Calculated properties

Task: estimate the GGA-PBEsol result for VWO4 [I-4m2] (remark: without LO-TO splitting).
Answer: highest Γ-point phonon frequency 686 cm-1